DFT results

Within PBE+D3(BJ), an ultrathin sheet of Bi₄Sb₂Te₉ in #12 (1-layer) is found to have a calculated minimum direct band gap of 1.113 eV.
Within r²SCAN+D3(BJ), Sn substituting for As (3-fold site) in As2S3 in C2/m (8.33% Sn) is found to have a lattice parameter a of 13.28 Å, a unit-cell parameter b of 3.569 Å, a c of 9.249 Å, an average distance from the dopant site to its 3 nearest neighbors of 2.633 Å and a volume change per atom of 0.614 %.